First-principles data

Within HSE06+D3(BJ), TeO2H2 [P4/mmm] is found to have a theoretical E_gap of 0.00 eV.
Within WC, HfNi3Si4 [Pm] (-4.5% biaxial strain in the (010) plane, other dimensions held) is found to have a density of states N(E) averaged over approximately E_F ± 0.2 eV of 0.385 states/eV per atom.
orthorhombic tantalum disulfide (TaS₂) [Fmm2, No. 42] (started as Fmm2) was studied in r2SCAN+D3(BJ), where its lattice parameter along the a axis equals 3.327 Å, its unit-cell edge length b equals 12.37 Å, its length of lattice vector c equals 5.735 Å, its density equals 6.900 g/cc, its average distance from each atom to its closest neighbor equals 2.463 Å and its d_min(Ta–any atom) equals 2.463 Å. In experiments on TaS2 (hexagonal, P63/mmc), the density is 6.86 g/cm³.
Within DFT (PBEsol), Rh2NiAl4 [R-3m] is found to have a density of states N(E) averaged over approximately E_F ± 0.2 eV of 0.295 states/eV per atom, a Voigt–Reuss–Hill shear modulus of 77.34 GPa, a Young's modulus (Voigt–Reuss–Hill average) of 200.5 GPa, a C11 of 280.9 GPa, a C12 of 116.6 GPa and a C13 of 107.3 GPa.
Within PET-OMat-S (machine-learned potential), monoclinic La₈Bi₂Te₄SeS [C2/m, No. 12] is found to have a softest optical mode frequency at q = 0 (negative if unstable) of 44.10 1/cm.
Within DFT (PBEsol), Ta8Ru3Cu5 [P4mm] is found to have a density of states N(E) averaged over approximately E_F ± 0.4 eV of 0.569 states/eV per atom, a Voigt–Reuss–Hill shear modulus of 80.16 GPa, a Young's modulus (Voigt–Reuss–Hill average) of 215.0 GPa, a C11 of 369.4 GPa, a C12 of 124.3 GPa and a C13 of 187.3 GPa.
VRh2 [I4/mmm] (on the lattice of CrRh2) was studied in DFT (PBEsol), where its theoretical E_gap equals 0.00 eV.
Within HSE06 hybrid DFT, LaPd6Bi [P4/mmm] is found to have a theoretical E_gap of 0.00 eV.